First-principles data

| Compound | Symmetry | System | Method | Result |
|---|---|---|---|---|
| LaIr3Ni2 | P6/mmm | neutral Ir-on-Ni antisite, 36-atom cell | r²SCAN | mean density of states in a window of roughly ±0.4 eV centred on EF 0.874 states/eV per atom |
| tetragonal Ir₂PdSi₂ | P4/mbm | - | rev-vdW-DF2 | mean density of states in a window of roughly ±0.4 eV centred on EF 0.349 states/eV per atom |
| monoclinic HfTiSe₄ | P2/m | - | rev-vdW-DF2 | mean density of states in a window of roughly ±0.4 eV centred on EF 0.287 states/eV per atom; mixing energy relative to HfSe₂ and TiSe₂ in the P-3m1 structure 16.59 meV/atom |
| trigonal NbMo₃Se₆Te₂ | P3m1 | - | optB88-vdW | mean density of states in a window of roughly ±0.4 eV centred on EF 0.262 states/eV per atom |
| monoclinic Hf₃Rh₂PdGaAl₂ | Cm | Co-for-Rh substitution (Co_Rh), 1 in 6 | PBEsol | mean density of states in a window of roughly ±0.4 eV centred on EF 0.478 states/eV per atom |
| Hf3Ta2NbC6 | P-3m1 | Sc substituting for Hf (site 2 of 2), 1 in 9 | HSE06 | mean density of states in a window of roughly ±0.4 eV centred on EF 0.222 states/eV per atom |
| Ti2CSi | P63/mmc | - | PBEsol | mean density of states in a window of roughly ±0.4 eV centred on EF 0.365 states/eV per atom |
| monoclinic Hf₈CN₅ | Cm | - | HSE06 | mean density of states in a window of roughly ±0.4 eV centred on EF 0.386 states/eV per atom |
| orthorhombic CoAl₃ | Cmcm | neutral B interstitial defect (Bᵢ), 24-atom cell | HISS | mean density of states in a window of roughly ±0.4 eV centred on EF 0.222 states/eV per atom |
| monoclinic Pd₆Ag₅Sn | P2/m | - | r2SCAN+SOC | mean density of states in a window of roughly ±0.4 eV centred on EF 0.266 states/eV per atom |
| tetragonal Mo₁₀Si₅P | I422 | - | HSE06 | mean density of states in a window of roughly ±0.4 eV centred on EF 0.530 states/eV per atom |
| Mg2Sc6C | Fm-3m | B substituting for C, 1 in 4 | r²SCAN | mean density of states in a window of roughly ±0.4 eV centred on EF 0.991 states/eV per atom |